DFT results

compound; space group; case; functional; remark; resonance frequency for phonon scattering [THz]
zincblende SiC; -; W substitutional on C (W_{C}), net charge +2, off-centre W in the optimised geometry; HSE06 (partly with r2SCAN force constants) + T-matrix; "not checked against measurements; the defect's scattering is probably a little low; a weak resonance can come from the cell's size; from a small supercell, whose images affect the defect strongly"; 3.6
c-BN; -; Mg substitutional on B (Mg_{B}), in the q = -1 charge state; r2SCAN + T-matrix; "not checked against measurements; the defect's scattering is probably a little low; a weak resonance can come from the cell's size"; 9.2
C; Fd-3m; interstitial Ti, neutral; HSE06 (partly with r2SCAN force constants) + T-matrix; "not checked against measurements; from a small supercell, whose images affect the defect strongly"; 9.7
α-Ge; -; Si at an interstitial site (Siᵢ), in the q = +2 charge state; HSE06 (partly with r2SCAN force constants) + T-matrix; "not checked against measurements; from a small supercell, whose images affect the defect strongly"; 3.8
wurtzite AlN; P6₃mc, No. 186; Sb substitutional on Al (Sb_{Al}), uncharged; r2SCAN + T-matrix; not checked against measurements; 2.7
sapphire (Al₂O₃); -; Pb substitutional on Al (Pb_{Al}), in the q = +1 charge state; HSE06 (partly with r2SCAN force constants) + T-matrix; "not checked against measurements; the defect's scattering is probably a little low; a weak resonance can come from the cell's size"; 3.2
ZnInGaO4; R3m; La on In's site, ordered model, neutral; r2SCAN + T-matrix; "not checked against measurements; the real, disordered material conducts heat much less well"; 1.6
MgO; Fm-3m; B on Mg's site, charge -1, B relaxed off the site; r2SCAN + T-matrix; "not checked against measurements; the defect's scattering is probably a little low; a weak resonance can come from the cell's size"; 4.7
zincblende InP; F4̄3m, No. 216; H substitutional on P (H_{P}), charge-neutral defect, H relaxed from the lattice site to an interstitial-like position next to a vacancy; PBEsol (partly with r2SCAN force constants) + T-matrix; not checked against measurements; 2.9
wurtzite GaN; -; Bi substitutional on Ga (Bi_{Ga}), uncharged; r2SCAN + T-matrix; not checked against measurements; 2.1
alpha-Ga₂O₃; R3̄c, No. 167; Hf substitutional on Ga (Hf_{Ga}), in the q = +1 charge state; PBEsol (partly with r2SCAN force constants) + T-matrix; "not checked against measurements; the defect's scattering is probably a little low; a weak resonance can come from the cell's size"; 2.8
zinc-blende GaAs; F-43m; interstitial Ni, neutral; PBEsol (partly with r2SCAN force constants) + T-matrix; "not checked against measurements; rough, as an atom is too loosely held to be harmonic"; 3.4
diamond cubic Si; Fd-3m; interstitial Zn, neutral; PBEsol (partly with r2SCAN force constants) + T-matrix; "not checked against measurements; from a small supercell, whose images affect the defect strongly"; 2.5
zincblende AlP; F4̄3m, No. 216; phosphorus monovacancy (V_P), in the q = +1 charge state; HSE06 (partly with r2SCAN force constants) + T-matrix; "not checked against measurements; the defect's scattering is probably a little low; a weak resonance can come from the cell's size; a lower structure may have been missed; this charge state may not be the stable one; rough, as an atom is too loosely held to be harmonic"; 1.7
zinc-blende GeSi; F-43m; Fe on Ge's site, ordered model, charge -1, 1 unpaired electron; HSE06 (partly with r2SCAN force constants) + T-matrix; "not checked against measurements; leaves out scattering by the defect's spin or reorientation; rough, as its electronic state depends on the k-points; the real, disordered material conducts heat much less well"; 1.4